Within GGA-PBEsol, the band of the B-O stretch of OH bonded to B and Hf (mixed with the Si-O stretch of O bonded to B and Si; one mode per cell) at the reacting site after the step B-O-H* + HfCl4 → B-O-HfCl3* + HCl (earlier: BCl3 binds at O-H and loses Cl as HCl, then H2O replaces the grafted group's Cl with OH, releasing HCl (twice)) on α-cristobalite SiO₂(101) slab bearing 4.9 single silanols (≡Si-OH) per square nanometer of surface (supercell cross-section 1.6 nm²) (remark: the product may have lower forms) is found to have an average length of the stretching bonds of 1.414 Å.